{"compound": "the aqueous oxidation of the Si-Si bond of Si(OH)3-SiH2CH3 (a cluster model of carbon-doped silicon) by H2O2", "system": "3 further explicit waters, etchant at 1 mol/L, multistep oxidation", "method": "LC-ωPBE-D3(BJ)/SMD//B3LYP-D4", "remark": "this method missed its lab check", "Gibbs energy of the reactant complex relative to the separated reactants (25 °C) [kJ/mol]": 26.7, "Gibbs energy of the first transition state relative to the separated reactants (Si-O forms and 3 H transfers, 25 °C) [kJ/mol]": 90.2, "Gibbs energy of the intermediate relative to the separated reactants (adduct, 25 °C) [kJ/mol]": 64.6, "Gibbs energy of the second transition state relative to the separated reactants (Si-O forms, Si-Si breaks, O-O breaks and H transfer, 25 °C) [kJ/mol]": 126.5, "Gibbs energy of the product complex relative to the separated reactants (25 °C) [kJ/mol]": -534.7}
{"compound": "a bilayer of GaSe-type GaInSe2 (Se-In-Ga-Se from the bottom) on SnSe2 sliding from AbC AbbA to AbC BccB stacking", "system": "sites lettered from the bottom, anions in capitals, strained to a common lattice", "method": "LDA", "remark": "not checked against measurements", "lattice constant [Å]": 3.797, "change in the electrostatic potential step (vacuum above minus below) [mV]": -8.5, "switchable 2D polarization (half the magnitude of the change in the vertical dipole per area) [pC/m]": 0.038, "sliding barrier (out of AbC AbbA stacking) [meV per unit cell]": 24.10, "sliding barrier per area (out of AbC AbbA stacking) [meV/Å²]": 1.930, "sliding barrier (out of AbC BccB stacking) [meV per unit cell]": 15.64}
{"compound": "dissociation of adsorbed Si2H6 into adsorbed SiH3SiH2 and H on PF3-precovered Co/Si-terminated CoSi(100) (4.3 PF3/nm²)", "system": "surface cell area 1.17 nm²", "method": "harmonic transition-state theory on rev-vdW-DF2", "remark": "this method missed its lab check on clean surfaces' barriers", "log10 of the forward rate constant in s⁻¹ (200 °C)": 11.6, "log10 of the forward rate constant in s⁻¹ (300 °C)": 11.8, "log10 of the forward rate constant in s⁻¹ (400 °C)": 11.9, "log10 of the backward rate constant in s⁻¹ (300 °C, per site at unit coverages)": 12.3, "log10 of the reaction probability per collision from the gas (300 °C, if the layer doesn't block it)": 0.0}
{"compound": "Ti2AlN", "space_group": "P63/mmc", "system": "Li on Ti's site", "method": "r2SCAN", "remark": "not checked against measurements", "solution energy (against bulk Li and bulk Ti) [eV]": 1.87}
{"compound": "bare Ir(111) surface", "system": "band of the symmetric Pt-C stretch of CH3 bonded to Pt (one mode per cell) at the reacting site after the step Pt(MeCp)Me3 → C9H15Pt* + H* (Pt(MeCp)Me3 dissociates at a C-H bond of the ring's methyl), cell area 1.0 nm²", "method": "rev-vdW-DF2", "remark": "the product may have lower forms", "mean length of the stretching bonds [Å]": 2.058}
{"compound": "baddeleyite (zirconium dioxide)", "system": "N–N complex (N_O–N_O), charge +1, spin 1/2, on the O site with 3 Zr at a mean 2.09 Å and the O site with 3 Zr at a mean 2.09 Å, about C1 symmetry, nucleus: N with 1 N at 1.35 Å and 2 Zr at 2.11 to 2.21 Å, part of the defect and with the most spin", "method": "r2SCAN on HSE06 geometries", "quadrupole coupling eQVzz/h of ¹⁴N [MHz]": -4.18, "net spin on the atom (in its Voronoi cell) [electrons]": 0.570}
{"compound": "O vacancy with 2 H atoms added near the interface of a HfO2/SiO2 gate stack on Si0.75Ge0.25(001) strained to Si", "system": "in amorphous SiO2 on top of Si0.75Ge0.25(001), 0.9 Å away from their boundary, interface 1", "method": "r2SCAN", "remark": "one site in one model; not checked against measurements", "passivation reaction energy (negative if exothermic) exchanging atoms with H2 molecules (Fermi level at mid-gap of Si0.75Ge0.25) [eV]": -1.31}
{"compound": "bare RuO2(110)", "system": "reaction WF6 → WF5* + F* (dissociative adsorption), 1.18 nm² cell", "method": "r2SCAN+rVV10", "remark": "r2SCAN+rVV10's magnetism here may be an artefact", "Bader charge of the reacting Ru atom at the transition state [e]": 1.94, "Bader charge of the reacting O atom at the transition state [e]": -1.08, "Bader charge of the reacting W atom at the transition state [e]": 3.42, "Bader charge of the reacting F atom at the transition state [e]": -0.64}
{"compound": "F-terminated α-cristobalite SiO2(101) (4.9 F/nm²)", "system": "Zr atom (in C6H18N3Zr; bonded to 3 N, and to F and O of the surface) of reacted Zr(NMe2)4 (split into C6H18FN3Zr (with F from the slab, on O and Si) and C2H6N (on Si)), areal coverage of 0.61 per square nanometer", "method": "r2SCAN+rVV10", "remark": "other products may be lower", "shortest bond length Zr-N [Å]": 2.01, "longest bond length Zr-N [Å]": 2.23, "bond length Zr-F (to the surface) [Å]": 1.94, "bond length Zr-O (to the surface) [Å]": 2.59, "height above the adsorbate-free surface's top heavy atom [Å]": 1.2}
{"compound": "interstitial Ge in amorphous Si4O5N2", "system": "in charge state +1, EF = (E_VBM + E_CBM)/2, averaged over the most favourable site per cell", "method": "PBEsol on r2SCAN geometries", "remark": "not checked against measurements; a learned potential made the glass; charge or spin leaves the guest in some cells", "solution energy (against bulk Ge) [eV]": 2.03, "solution energy (against a free Ge atom) [eV]": -2.12}
{"compound": "the aqueous cleavage of the Si-O bond of Si(OH)F2-OSiH3 (a cluster model of SiO2) by HF", "system": "1 further explicit water, etchant at 1 mol/L, associative path", "method": "PBE0-D3(BJ)/SMD//B3LYP-D4", "remark": "this method missed its lab check; a structure keeps a stray imaginary mode", "Gibbs energy of the fourth transition state relative to the separated reactants (Si-O breaks, 25 °C) [kJ/mol]": 32.9}
{"compound": "H2 adsorbed on Mo(321) precovered with 2.7 CH2CHCH2 per nm²", "system": "1.11 nm² cell", "method": "optB88-vdW//rev-vdW-DF2", "remark": "the same calculation in rev-vdW-DF2 missed its lab check on clean surfaces; it may split as it lands", "change in adsorption energy from the clean surface (positive if weaker) [eV]": 0.14}